Calculated properties

[r2SCAN meta-GGA] Ti-site Be in amorphous Ti47N33O20, sample mean, one value per site (remark: not checked against measurements; a learned potential made the glass): formation energy of the substitutional atom, bulk Be and Ti references = 1.81 eV
[HSE06 ΔSCF on r2SCAN+rVV10 geometries] hydroxylated monoclinic HfO2(-111) slab carrying 2.3 terminal OH groups, 2.3 bridging OH groups and 2.3 H2O molecules per square nanometer of surface, C atom (in C6H19HfN3; bonded to 3 H and N; C-N 1.47 Å; one of 2 alike) of reacted Hf(NMe2)4 (split into C6H19HfN3 (with H from the slab, on Hf and O) and C2H7N (with H from the slab, with no bond to the surface)), surface coverage 0.76 nm⁻² (remark: its lab check passed, but had no case like this; other products may be lower): binding energy Eb of the carbon 1s level with respect to the vacuum level of the surface without adsorbates (calibrated to one measured line) = 291.33 eV
[ωB97M-V//r2SCAN+rVV10] bare zinc-blende ZnS(110), etch step HF(g) → F (on 1 Zn) + H (on 1 S), with the surface's Zn-S parted (HF splitting its H-F bond, starting over Zn and S), 1.22 nm² cell (remark: not checked against measurements; the product is barely a minimum): Ea,rev = 0.03 eV
[rev-vdW-DF2] reaction Al(CH3CH(CH2)CH3)Cl* → Al(CH3CH(CH2)CH3)* + Cl* on Al/Cu-terminated θ-CuAl2(101): aluminum-chlorine distance in the activated complex (bond being broken) = 3.25 angstrom, imaginary frequency of the transition state (magnitude, rigid slab) = 56 1/cm, net charge on the adsorbate at the saddle point (Bader partitioning) = -0.13 e, zero-point energy correction to the forward activation energy = -0.01 eV
[HISS] monoclinic ZrO2 (P21/c), Ba on Zr's site, net spin 1 μB at charge -1 and 0 μB at charge -2 (remark: one charge is never the lowest (negative U); such values missed their lab check): reorganisation energy λ for q = -1, starting at the q = -2 equilibrium geometry = 1.46 eV, electron–phonon coupling strength (Huang–Rhys factor) in charge state -1, from the geometry of charge state -2 = 46, accepting-mode phonon energy ħΩ for charge state -1, along the -1/-2 configuration coordinate = 28 meV, reorganisation energy λ for q = -2, starting at the q = -1 equilibrium geometry = 1.78 eV, electron–phonon coupling strength (Huang–Rhys factor) in charge state -2, from the geometry of charge state -1 = 59, accepting-mode phonon energy ħΩ for charge state -2, along the -1/-2 configuration coordinate = 27 meV
[r2SCAN on HSE06 geometries] w-aluminum nitride, Ge-S pair (Ge_Al–S_N), charge -1, spin 1/2, about Cs symmetry, nucleus: N with 4 Al at 1.86 to 1.91 Å, 3.16 Å from the atom with the most spin: ¹⁴N NQCC = -0.28 MHz, ∫(ρ↑ − ρ↓) dV over the atom's Voronoi cell = 0.044 electrons
[B3LYP-D4/C-PCM with no outer waters] aqueous [Mg(C6H4O2)(OH)(H2O)2]⁻, trigonal bipyramidal, singlet, ligand bound by 2 phenolic O; ligand, in any protonation state: catecholate: bond length r(O-H) at the H bearing the most positive charge = 0.970 angstrom, zero-point energy (ZPE) = 383.5 kJ/mol, CN_Mg = 5
[rev-vdW-DF2] *AlClI2 → *AlI2 + *Cl on Ni2Al3(10-11) (Al-terminated) (remark: this method puts whole depositions too far uphill): reaction energy with each species adsorbed separately = 0.08 eV
[HSE06 on r2SCAN geometries] indium gallium oxide (amorphous, 1 In per 2 Ga), Ga atom (bonded to 4 O; 3.03 Å from the defect) at an O vacancy (charge 0; the missing O was bonded to 2 In and 1 Ga; nearest metals In at 1.6 Å, Ga at 1.8 Å, In at 2.7 Å, Ga at 3.0 Å and Ga at 3.3 Å) (remark: such values missed their lab check; a learned potential made the glass): nuclear quadrupole coupling constant C_Q of ⁷¹Ga = 25.1 MHz
[r2SCAN + Kubo-Greenwood on PBEsol geometries] amorphous Ta72Ti18N10, melt-quenched, atoms at rest (remark: this method missed its lab check on glasses; a learned potential made the glass): ρ0 = 154 uOhm cm
[harmonic transition-state theory on r2SCAN+rVV10//rev-vdW-DF2] formation of SiH(CH3)2* and CH3* from SiH(CH3)3* on the (0001) facet of Ru already carrying 5.9 CH3* per nm², supercell area of 1.02 nm² (remark: the same calculation in rev-vdW-DF2 missed its lab check on clean surfaces' barriers; any barrier to entering the layer is left out; only an estimate, as no saddle converged; may be too fast, as any rise to the separated fragments isn't counted): base-10 logarithm of the reaction probability per incident gas molecule at 300 °C, if not blocked by the layer = -5.0
[optB88-vdW//rev-vdW-DF2] the reaction Ti(CH3)2Cp2* → Ti(CH3)Cp2* + CH3* on Si/Ti-terminated Ti5Si3(0001) (remark: this method puts whole depositions too far uphill; the program warned about an electronic state; an adsorbate's ring lies on the surface, and has nearly left its metal): reaction energy with each species adsorbed separately = -2.80 eV
[HSE06 ΔSCF on r2SCAN geometries] amorphous indium gallium zinc oxide with an atomic ratio of In:Ga:Zn = 2:1:1, Zn atom (neighbours O at 1.87, 1.87 and 1.99 Å; nearest metal Zn at 2.86 Å; 2.24 Å from the defect) at an O vacancy (charge +2; the missing O was bonded to 1 In, 2 Ga and 1 Zn; nearest metals In at 1.9 Å, Ga at 2.2 Å, Zn at 2.2 Å, Ga at 2.3 Å and Zn at 2.9 Å) (remark: not checked against measurements; a learned potential made the glass; without the cell's charged background, about 0.2 eV higher per unit of positive charge): EB(Zn 2p) − ⟨EB(Zn 2p, defect-free film)⟩ = 1.06 eV
[G0W0@ωB97X-D3(BJ)//ωB97X-D3(BJ)] gaseous SF2Cl, name: chlorodifluorosulfur (remark: not checked against measurements): IE of occupied level 7, numbered from the top with degenerate levels merged = 15.7 eV, IE of occupied level 8, numbered from the top with degenerate levels merged = 16.4 eV, IE of occupied level 9, numbered from the top with degenerate levels merged = 16.5 eV, IE of occupied level 10, numbered from the top with degenerate levels merged = 18.0 eV, IE of occupied level 11, numbered from the top with degenerate levels merged = 18.6 eV, IE of occupied level 12, numbered from the top with degenerate levels merged = 18.9 eV
[LAK on r2SCAN geometries] amorphous indium gallium zinc oxide with an atomic ratio of In:Ga:Zn = 4:1:1, In atom (bonded to 5 O; 3.15 Å from the defect) at an O vacancy (charge +2; the missing O was bonded to 4 In; nearest metals In at 2.0 Å, In at 2.3 Å, In at 2.5 Å, In at 2.6 Å and In at 3.1 Å) (remark: such values missed their lab check, which had only other elements; a learned potential made the glass; includes a lasting rearrangement of the glass): ¹¹⁵In quadrupolar coupling constant C_Q = 344 MHz
[HSE06 hybrid DFT] V_O near the interfaces of a HfO2/SiO2 bilayer on Si(110), 1.9 Å into the amorphous SiO2 from interface 1, the upper (110) face of Si against SiO2, at a site bonded to 2 Si, Fermi level at the VBM of Si, against O2 molecules (remark: one site in one model; not checked against measurements): defect formation energy in charge state 0 = 4.86 eV
[rev-vdW-DF2//r2SCAN+rVV10] Zr(NEtMe)4 adsorbed on Ge(100)-(2×1), with one OH and one H on each dimer, and every OH on the same side of the row, coverage 0.39 per nm², reacted: ZrC12H33N4 (with H from the surface, on O) (remark: not checked against measurements; other products may be lower): reactive adsorption energy E_ads vs. gas-phase adsorbate (more negative = stronger binding) = -2.39 eV
[HSE06 on r2SCAN geometries] amorphous Ga-Zn oxide (Ga:Zn = 1:1), Zn atom (neighbours O at 1.92, 2.11 and 2.14 Å; H at 1.57 Å; nearest metal Ga at 2.85 Å; 1.57 Å from the defect) at an O vacancy holding one H (charge -1; as H on metal; the missing O was bonded to 1 Ga and 2 Zn; nearest metals Zn at 1.5 Å, Zn at 2.1 Å, Ga at 2.7 Å, Ga at 2.9 Å and Ga at 3.4 Å) (remark: such values missed their lab check; a learned potential made the glass; metals trap two of the electrons): C_Q(⁶⁷Zn) = -33.2 MHz, EFG tensor asymmetry = 0.63
[r2SCAN+rVV10] a free-standing (-111) film of 6 cation layers cut from monoclinic (P21/c) ZrO2, with 2 H2O taken up on each face, doped with 2 La for Zr and 1 O vacancy per 44 Å² cell, dopants in the second cation layer (remark: not checked against measurements): mean change on doping in the bond vectors of cation layer 1, counted from the face near the dopants = 0.52 angstrom, mean change on doping in the bond vectors of cation layer 2, counted from the face near the dopants = 0.54 angstrom, mean change on doping in the bond vectors of cation layer 3, counted from the face near the dopants = 0.18 angstrom, mean change on doping in the bond vectors of cation layer 4, counted from the face near the dopants = 0.09 angstrom, mean change on doping in the bond vectors of cation layer 5, counted from the face near the dopants = 0.05 angstrom, mean change on doping in the bond vectors of cation layer 6, counted from the face near the dopants = 0.03 angstrom
[HSE06 on r2SCAN geometries] germanium interstitial in amorphous Zr2Al2O7, cell average, taking the minimum-energy configuration from each cell (remark: not checked against measurements; a learned potential made the glass): (4+/2+) transition level above the valence band = 2.89 eV, (2+/0) transition level above the valence band = 3.95 eV
[PBEsol ΔSCF on r2SCAN geometries] 4H-silicon carbide (#186), Ag atom occupying a Si lattice site (Ag_Si), 4H polytype, charge -3, on the Si site with 4 C at 1.88 to 1.89 Å, atom: C with 3 Si at 1.79 Å and 1 Ag at 2.14 Å, 2.1 Å from the defect (remark: such values missed their lab check): C 1s XPS chemical shift vs. the equivalent site in the defect-free crystal = -2.19 eV, C 1s core-level shift with respect to the site-averaged pristine bulk value = -2.16 eV
[HSE06 hybrid DFT] monoclinic HfO2:Se (P21/c, Se on 3.12% of anion sites), supercell of Hf32O62Se2, σij = 0 for all components: mean static relative permittivity at constant strain = 18.7, lowest principal low-frequency permittivity at constant strain, electronic plus ionic = 15.8, intermediate principal static κ at fixed strain = 18.8, ε_max^S (static, largest principal value) = 21.6
[PBEsol on HSE06 geometries] BN (F-43m), Mg on B's site, charge 0, spin 1/2, about C3v symmetry, nucleus: B with 4 N at 1.55 to 1.57 Å, 2.74 Å from the atom with the most spin, mean of 3 alike: ¹¹B Fermi contact term A_iso = -2.70 MHz, axial part b of the boron-11 hyperfine tensor (where A∥ = a + 2b) = 0.39 MHz, ¹¹B nuclear quadrupole coupling eQV_zz/h = -0.09 MHz, ∫(ρ↑ − ρ↓) dV over the atom's Voronoi cell = -0.001 electrons
[r2SCAN meta-GGA] P21/c monoclinic phase of Hf0.5Zr0.5O2 with Y dopants at 12.5% of cation sites and charge-neutralizing O vacancies at 3.12% of sites, epitaxial constraint: polar phase (001), biaxial strain -2%, orientation of lowest energy for this phase, 1 SQS, Hf14Zr14Y4O62 (remark: not checked against measurements): ΔE relative to the polar Pca2_1 film = -13.1 meV per formula unit
[PBEsol (partly with r2SCAN force constants) + T-matrix and Boltzmann transport] rutile stannic oxide (#136), Cl atom occupying an O lattice site (Cl_O), defects of charge +1 at 1 × 10²⁰ cm⁻³, no scattering by free electrons or holes (remark: the same calculation in r2SCAN missed its lab check on dopants that give free carriers; the defect's scattering is probably a little low): mode-averaged phonon-defect scattering rate at ν = 1.5 THz = 0.85 ns⁻¹, mode-averaged phonon-defect scattering rate at ν = 2 THz = 11 ns⁻¹, mode-averaged phonon-defect scattering rate at ν = 3 THz = 41 ns⁻¹, mode-averaged phonon-defect scattering rate at ν = 4 THz = 38 ns⁻¹, mode-averaged phonon-defect scattering rate at ν = 6 THz = 64 ns⁻¹, mode-averaged phonon-defect scattering rate at ν = 8 THz = 58 ns⁻¹
[rev-vdW-DF2] interstitial fluorine just below the copper (100) surface, areal fluorine concentration 1.7 nm⁻², lowest-energy configuration with the atom 2.15–4.3 Å below the surface (remark: this method missed its lab check on pure metals; reference state: has an imaginary mode, so a lower structure may lie near): energy with respect to surface-adsorbed F = 3.09 eV
[optB88-vdW//rev-vdW-DF2] CCHCH2CHCCH2CH2CO* → CCHCH2CHCCHCH2CO* + H* on Pt(111) (remark: not checked against measurements): reaction energy with each species adsorbed separately = 0.14 eV
[r2SCAN meta-GGA] HfZrO4 (HZO) (#7), N atom occupying an O lattice site (N_O), 2Hf+1Zr-coordinated O site (mean 2.11 Å), net spin polarization 1 μB in the +2 charge state and 0 μB in the +1 charge state, +1 state taken in its metastable configuration: offset ΔQ of the potential energy curve minima for charge states +2 and +1 = 2.74 amu^½ Å, largest single-atom relaxation between charge states +2 and +1 = 0.26 angstrom
[ωB97M-V/SMD//B3LYP-D4] transition state in the aqueous cleavage of the Hf-N bond of Hf(OH)3-NH2 (a cluster model of the oxidised surface of a nitride of Hf) by water, 3 further explicit waters, in pure water, hydrolysis; at this point: Hf-N breaks: Wiberg bond order (WBO) of the hafnium–nitrogen bond to the leaving group = 0.13
[LC-ωPBE-D3(BJ)/SMD//B3LYP-D4] cleavage of the Zr–O bond by H2O2 (O–O bond retained) in water for the Zr(OH)2F-OZr(OH)3 cluster model of ZrO2, 3 additional explicit H₂O, etchant at 1 mol L⁻¹, path starting with binding of the new group at the metal center (remark: this method missed its lab check; in ωB97M-V/SMD it lies below a neighboring minimum, so is no barrier from that side; includes the metal's uptake of water; the metal may hold too few waters; forms with a further bridge, which can be much lower, were left out): free energy of the H-transfer transition state TS3 relative to the isolated reactants at 25 °C = -90.1 kJ/mol
[DFT (PBEsol)] rhombohedral perovskite lanthanum aluminum oxide, interstitial K (K_i) diffusion, path: the lowest for long-range travel, charge +1 (remark: not checked against measurements): diffusion barrier = 1.43 eV
[PBEsol on r2SCAN+rVV10 geometries] anatase TiO2 with 2 Al for Ti and 1 O vacancy in 32 formula units, lowest arrangement found, stress-free, space group C2/m, the ideal anatase cell's axes a ≤ b (remark: not checked against measurements): average Born effective charge of O along the a axis = -3.15 e, mean Born charge of oxygen in the b direction = -3.07 e, Born effective charge along c averaged over all O ions = -2.77 e